[PBE] KBiTi2O6 (Fm-3m), at 6 GPa: atomic volume = 11.7 Å3/atom